Calculations on Hf$_2$Ti$_2$SnS$_{10}$ [C2/m, no. 12] with r2SCAN+D3(BJ) yield a lattice constant a of 21.91 angstrom, a b-axis lattice constant of 3.547 angstrom, a unit-cell edge length c of 8.469 angstrom, a D$_{calc}$ of 4.653 g cm⁻³, an average nearest-neighbor distance of 2.462 angstrom and a β (conventional cell) of 104.7 deg.